First-principles data

clean InAs(110), band of the antisymmetric Mo-O stretch of O bonded to In and Mo (one mode per cell) at the reacting site after the step MoO2Cl2 → MoO2Cl* + Cl*, cell area 1.6 nm² / rev-vdW-DF2 (remark: the product may have lower forms) / harmonic frequency ω: 843 1/cm
IrCl(CO)3 adsorbed on Si-terminated IrSi(011) (axes b < a < c) precovered with 3.8 N(CH3)2 per nm², surface cell area 1.57 nm² / r2SCAN+rVV10//rev-vdW-DF2 (remark: the same calculation in rev-vdW-DF2 missed its lab check on clean surfaces; it may split as it lands; an adsorbed state may be short-lived; it binds differently on the clean surface) / change in adsorption energy relative to the clean surface (positive = weaker binding): 0.56 eV
the gas-phase protolysis Ta(CH3)3Cl2 + CH3SH → Ta(CH3S)(CH3)3Cl + HCl / r2SCAN-D4//ωB97X-D3(BJ) (remark: the same calculation in ωB97M-V missed its lab check on activation energies) / enthalpy barrier at 298 K with respect to the free reactants on the singlet potential energy surface: 65.4 kJ mol⁻¹
amorphous HfO$_2$ surface with F at an areal density of 6.7 atoms/nm², surface O atom (bonded to 2 Hf, and to O of the adsorbate; 2.3 Å below the adsorbate-free surface's top heavy atom) beside adsorbed atomic O, 0.84 nm⁻² coverage / HSE06 ΔSCF on r2SCAN+rVV10 geometries (remark: its lab check passed, but had no case like this; one small patch, and a learned potential made the glass; the surface is metastable, as it has a lower form; a bond of the surface opens; less sure, as electrons probably drifted into a level that the hole pulls down) / O 1s BE (vs. E$_{vac}$ of the adsorbate-free surface, one-point calibration to experiment): 538.15 eV / O 1s CLS relative to the substrate component: 2.52 eV
an O vacancy near the interface of Al2O3 on As-terminated In0.5Ga0.5As(001), 1.8 Å into the amorphous Al2O3 from interface 1, the upper As-terminated (001) face of In0.5Ga0.5As against Al2O3, total charge +2, reaction: H in the O vacancy + H on a nearby anion → the vacancy + H2 / HSE06 (remark: one path at one site in one model; the H2 is bound to the site; not checked against measurements) / reverse barrier: 0.34 eV
ZnInGaO$_4$ (zinc indium gallium oxide) (R3m, rhombohedral), Pb incorporated on the In sublattice, ordered host, 1×10²⁰ defects per cm³ in charge state +1, excluding free-carrier scattering / HSE06 (partly with r2SCAN force constants) + T-matrix and Boltzmann transport (remark: the same calculation in r2SCAN missed its lab check on dopants that give free carriers; the defect's scattering is probably a little low; the real, disordered material conducts heat much less well) / κ$_{lat}$ perpendicular to c at room temperature: 24.4 W/(m K) / phonon thermal conductivity parallel to the c-axis at room temperature: 16.0 W/(m K)
initially bare monoclinic WO3(001), after replacing 1.8 O per nm² by 2 F each, reaction O(surface) + 2 HF(g) → 2 F(surface) + H2O(g), 1.08 nm² cell / RPBE//r2SCAN+rVV10 (remark: not checked against measurements) / cumulative average reaction energy up to this coverage, starting from zero: -0.09 eV / ΔE$_r$ averaged over the coverage interval starting at 0.9 nm⁻² and ending at this coverage: 0.21 eV
Al/H co-substituted polar orthorhombic HfO$_2$, Al at 6.25% of the cation sublattice and H at 3.12% of the anion sublattice, zero external stress, single Hf$_{30}$Al$_2$O$_{62}$H$_2$ SQS cell, concerted ferroelectric switching via tetragonal geometry / r2SCAN (remark: not checked against measurements; the tetragonal structure is distorted) / polarization switching barrier: 67.7 meV per formula unit / energy of the switched state relative to the initial state, with the dopant sites unchanged: 36.0 meV per formula unit / half the switched polarization along c: 47.1 μC cm⁻²
amorphous oxide of Ga and Zn in the atomic ratio 5:1, O atom (bonded to 2 Ga and 1 Zn; 3.18 Å from the defect) at an O vacancy holding one H (charge -1; as H on metal; the missing O was bonded to 2 Ga and 1 Zn; nearest metals Ga at 1.4 Å, Ga at 1.8 Å, Zn at 2.8 Å, Ga at 3.2 Å and Ga at 3.3 Å) / r2SCAN (remark: not checked against measurements; a learned potential made the glass; metals trap two of the electrons; without the cell's charged background, about 0.2 eV higher per unit of positive charge; with the core hole its sign may differ) / O 1s XPS binding energy shift (initial-state approximation) referenced to the mean of all O sites in the defect-free film: -0.46 eV / O 1s binding energy shift without final-state effects, relative to the same atom in the absence of the defect: -0.01 eV
BP:Sn (F-43m, [Sn] = 2.7×10²¹ cm⁻³, 6.25% of the B sublattice), neutral dopants on a regular lattice, r2SCAN cell of the dopant-free crystal, SOC off / TASK on r2SCAN geometries (remark: not checked against measurements) / Fermi energy measured from the bottom of the conduction band for rigid filling of the undoped host bands with as many electrons: 0.496 eV / rigid-band DOS at E$_F$ of the host at the same n-type carrier concentration: 8.7e+21 per eV per cm³
wurtzite BeO (P6$_3$mc, hexagonal), migration of the Ar interstitial, path: the lowest for long-range travel, charge 0 / r2SCAN (remark: a rival form or path lies close; not checked against measurements) / diffusion barrier at -1.5% volume change under isotropic (hydrostatic) strain: 1.240 eV / diffusion barrier at +1.5% volume change under isotropic (hydrostatic) strain: 1.269 eV / activation energy for migration under -2% biaxial strain in the (001) plane: 1.854 eV / activation energy for migration under +2% biaxial strain in the (001) plane: 0.738 eV / migration energy at -1% strain under uniaxial stress along [100], most favorable orientation: 1.251 eV / migration energy at +1% strain under uniaxial stress along [100], most favorable orientation: 1.099 eV
Ru(Me-amd)2(CO)2 adsorbed on Ru/Si-terminated CsCl-type RuSi(110), Me-amd: N,N'-dimethylacetamidinate / rev-vdW-DF2 / shortest bond from adsorbate Ru to surface Ru: 3.03 Å / shortest N-Ru distance (adsorbate N, surface Ru): 2.29 Å / shortest C-Ru distance (adsorbate C, surface Ru): 1.97 Å / d$_{max}$(C-C) within the adsorbate: 1.50 Å
V_W in the near-interface region of amorphous HfO$_2$ on a WSe$_2$ monolayer, z = 3.2 Å into the ML WSe$_2$ from interface 1, site with 6 Se nearest neighbours / HSE06+D3(BJ) (remark: one site in one model; a metastable level; the carrier is trapped on other atoms nearby; not converged with the cell's size; this method missed its lab check) / E(-2/-3) − E$_v$, 1L-WSe$_2$: 1.18 eV / E$_{CBM}$(monolayer WSe$_2$) − ε(-2/-3): 0.56 eV / -2/-3 trap level above the valence band edge of amorphous HfO$_2$: 3.54 eV / separation between the amorphous HfO$_2$ conduction-band edge and the -2/-3 trap level, E$_C$ − E$_t$: 2.02 eV
gaseous Y(NEtMe)2(OH), name: bis(ethylmethylamido)(hydroxo)yttrium / ωB97X-D3(BJ) / yttrium–nitrogen distance (centre to ligand): 2.165 Å / interatomic distance d(Y-O): 2.045 Å / N–Y–N angle: 114 ° / θ(N–Y–O): 123 °
zinc blende GaAs (F$\bar{4}$3m, cubic), Cr incorporated on the Ga sublattice, charge 0, spin 3/2, about C3v symmetry, nucleus: Cr with 4 As at 2.46 to 2.47 Å, part of the defect and with the most spin / DD-PBE0 on HSE06 geometries (remark: not checked against measurements) / ⁵³Cr quadrupole coupling constant: 26.2 MHz
zircon-type ZrSiO$_4$, pair made of La incorporated on the Zr sublattice and N incorporated on the O sublattice, charge 0, spin 1, about Cs symmetry, nucleus: Si with 3 O at 1.58 to 1.60 Å and 1 N at 1.79 Å, 1.79 Å from the atom with the most spin / r2SCAN on HSE06 geometries (remark: the ground state is unsure; the isotropic part lacks core polarization) / isotropic hyperfine interaction with the ²⁹Si nucleus: 26.7 MHz / ²⁹Si anisotropic HFCC A$_{aniso}$ (A∥ = A$_{iso}$ + 2A_aniso): -0.14 MHz
Mn replacing Co at the Σ = 9 (221)[1$\bar{1}$0] symmetrical tilt grain boundary in C1 (fluorite) CoSi$_2$, solute coverage 0.79 atoms/nm² / r2SCAN + Landauer transport (remark: this method missed its lab check on pure metals' clean boundaries; a lower, rearranged form isn't counted; what a magnetic solute adds depends strongly on the functional; the functionals differ on the solute's moment; may not be converged) / segregation-induced change in GB specific resistance: -0.14 fΩ m² / specific resistance (resistance × area): 1.84 fΩ m² / R̄: 59.9 % / area-normalized Landauer conductance: 0.3257 ×10¹⁵ S/m²
an O vacancy with added F near the interface of amorphous Al2O3 on amorphous SiO2, 2.6 Å into the amorphous Al2O3 from interface 1 / r2SCAN (remark: one site in one model; not checked against measurements) / E$_b$(F) referenced to F interstitial 5.1 Å inside a-Al$_2$O$_3$, bound > 0, E$_F$ = midgap of a-Al$_2$O$_3$: 2.12 eV
rock salt Zn0.67Mg0.33O with Se on 2.08% of the anion sites, fully relaxed Zn$_{32}$Mg$_{16}$O$_{47}$Se supercell, one special quasi-random structure / PBEsol (remark: not checked against measurements) / cell length a: 4.277 Å
B-for-C substitution in the near-interface region of the SiO$_2$/4H-SiC(11$\bar{2}$0) stack, depth 2.2 Å in 4H-SiC, interface 1 / HISS (remark: one site in one model; shallow levels aren't counted; includes a wider rearrangement of the stack) / q(E$_F$ = E$_{VBM}$), 4H-SiC: 3 e / lowest-formation-energy charge state at the 4H-SiC conduction band minimum: -1 e
one oxygen atom introduced into the amorphous W$_{39}$Si$_{23}$N$_{38}$ structure, in one cell, at the highest saddle of the easiest endless path, with nearby atoms Si 1.70, Si 1.76, Si 1.83, W 2.42 Å away, without zero-point energy / r2SCAN (remark: not checked against measurements; a site's energy may be too low, if the glass itself settled; a cell of the glass isn't fully settled; the settled glass's own saddles weren't calculated, which makes the barrier unsure; a most stable site has a host atom moved to another place, and a lower one may have been missed; a lower path may have been missed; for H in metallic glasses such barriers are mostly above the measured ones; a learned potential made the glass) / diffusion activation energy E$_D$: 3.48 eV
Ta$_4$N$_3$ (tantalum nitride) (I4/mmm, tetragonal), Sn incorporated on the N sublattice, vacancy-ordered rock-salt structure, lowest-energy inequivalent site / optB86b-vdW on r2SCAN geometries (remark: not checked against measurements) / E$_{sol}$(Sn) vs. bulk Sn and N$_2$: 10.35 eV
cyclo-CCH$_2$CH$_2$CHCHCH$_2$CH$_2$CH_ads at the Rh(100) surface / r2SCAN+rVV10//rev-vdW-DF2 (remark: the same calculation in rev-vdW-DF2 missed its lab check) / reaction energy of formation from gaseous CH$_4$ and gaseous H$_2$: 6.51 eV
S substituting for Ir at the coincidence interface of IrAl(110) with Ta-terminated WC-type TaN(0001), one solute atom per 1.14 nm², matched at 9:16 surface cells, rotated by 5.9°, TaN strained by -0.4% and -4.2% / r2SCAN (remark: not checked against measurements; an idealized interface, with no sites tried inside the TaN; the host has moments that may be an artifact; the conductor would break within itself first) / energy change on moving a substitutional solute atom from bulk IrAl to the TaN fracture surface: -5.88 eV